DFT results

Compound & Symmetry & Case & Theory & Remark & Result \\
\hline
SbP$_5$ & Cm & As substitutional on P (As$_\text{P}$) (site 2 of 5), substituted fraction x = 1/30 & SCAN+rVV10 & - & computed energy gap between occupied and unoccupied states 0.000 eV \\
zircon-type lutetium vanadate & I4$_1$/amd & W substitutional on Lu (W$_\text{Lu}$), dopant: W, 25% & DSH & - & computed energy gap between occupied and unoccupied states 2.792 eV; net spin magnetization integrated over the cell 3 μB; maximum local spin moment 1.563 μB \\
CsNiC$_2$N$_2$Br & I4/mmm & neutral C-on-N antisite defect (C$_\text{N}$), 28-atom simulation cell & BEEF-vdW & - & computed energy gap between occupied and unoccupied states 0.000 eV \\
Cu2HgSnTe4 & I-42m & Ru substituting for Sn, 1 in 4 & r²SCAN+rVV10 & - & computed energy gap between occupied and unoccupied states 0.000 eV \\
chalcopyrite zinc tin diarsenide & - & Te substitutional on Zn (Te$_\text{Zn}$), substituted fraction x = 1/8 & r2SCAN & - & computed energy gap between occupied and unoccupied states 0.000 eV \\
MgScCrS4 & Imma & Ti substituting for Sc, 1 in 4 & HISS & - & computed energy gap between occupied and unoccupied states 2.616 eV; net spin magnetization integrated over the cell 13 μB; maximum local spin moment 3.010 μB \\
Rb$_2$CoSe$_2$ & Ibam & Fe substitutional on Co (Fe$_\text{Co}$), substituted fraction x = 1/6 & r²SCAN+rVV10 & not the ground state & computed energy gap between occupied and unoccupied states 0.491 eV \\
Mo$_3$GaSe$_3$ & P6$_3$/m & Pb substitutional on Ga (Pb$_\text{Ga}$), substituted fraction x = 1/4 & HSE06 & - & computed energy gap between occupied and unoccupied states 0.000 eV \\
ScRh3C & Pm-3m & neutral Rh-on-Sc antisite, 35-atom cell & HSE06 & doubtful: the moment doesn't fit the electron count, so bands are partly filled on this k-mesh & computed energy gap between occupied and unoccupied states 0.000 eV; net spin magnetization integrated over the cell 2.75 μB; maximum local spin moment 1.660 μB \\
ordered Sn$_{0.5}$Ge$_{2.5}$N$_4$ & I$\bar{4}$ & neutral vacancy on the Ge sublattice (V$_\text{Ge}$) (site 2 of 2), 28-atom simulation cell & N12 & - & computed energy gap between occupied and unoccupied states 0.193 eV \\
Na$_2$MgAlF$_7$ weberite & - & O substitutional on F (O$_\text{F}$) (next to 1 Al), substituted fraction x = 1/28 & r2SCAN & - & computed energy gap between occupied and unoccupied states 1.957 eV \\
stannite-type Cu$_2$HgSnS$_4$ & - & Si substitutional on S (Si$_\text{S}$), dopant: Si, 6.25% & HSE06 & - & computed energy gap between occupied and unoccupied states 0.000 eV \\
ordered In$_{0.4}$Ga$_{0.6}$P$_{0.6}$Sb$_{0.4}$ & Cm & neutral P-on-Sb antisite defect (P$_\text{Sb}$) (next to 3 Ga and 1 In), 30-atom simulation cell & r²SCAN+D3(BJ) & - & computed energy gap between occupied and unoccupied states 0.000 eV \\
ordered W$_{0.75}$Mo$_{0.25}$S$_{1.5}$Te$_{0.5}$ & P$\bar{6}$m2 & neutral Te-on-W antisite defect (Te$_\text{W}$) (next to 6 S), 36-atom simulation cell & LDA & - & computed energy gap between occupied and unoccupied states 0.000 eV \\
Mg3BN3 & P4/mmm & Li substituting for Mg (4-fold site), 1 in 24 & HSE06 & - & computed energy gap between occupied and unoccupied states 0.000 eV \\
RuCs2Cl2Br4 & I4/mmm & neutral chlorine vacancy defect, 36-atom cell & r2SCAN & doubtful: the run may have ended in a false, metastable or unconverged electronic or spin state & computed energy gap between occupied and unoccupied states 0.000 eV \\
Mg3Cd2ZnS6 & P3m1 & Ga substituting for Zn, 1 in 4 & HSE06 & - & computed energy gap between occupied and unoccupied states 0.000 eV \\
ordered Si$_{0.5}$Ge$_{0.1}$Sn$_{0.4}$ & C2 & - & AM05 & - & computed energy gap between occupied and unoccupied states 0.000 eV \\
Sn5Ge2Si5 & P1 & Tl substituting for Sn (site 1 of 5), 1 in 10 & LDA & - & computed energy gap between occupied and unoccupied states 0.000 eV \\
Ga4NP2As & P-4m2 & neutral Ga-on-As antisite, 32-atom cell & r2SCAN & doubtful: the moment doesn't fit the electron count, so bands are partly filled on this k-mesh & computed energy gap between occupied and unoccupied states 0.000 eV \\
WSnS$_4$ & P$\bar{3}$m1 & - & LDA & - & computed energy gap between occupied and unoccupied states 0.000 eV \\
B$_5$N$_3$P$_2$ & R3m & neutral P-on-B antisite defect (P$_\text{B}$) (site 3 of 5), 40-atom simulation cell & r2SCAN & - & computed energy gap between occupied and unoccupied states 0.000 eV \\
CdHgZn3Te5 & R3m & Br substituting for Te (site 1 of 5), 1 in 20 & LDA & - & computed energy gap between occupied and unoccupied states 0.000 eV \\
Mg2Zn6S2Te5I & P1 & close pair & HSE06 & - & computed energy gap between occupied and unoccupied states 1.644 eV \\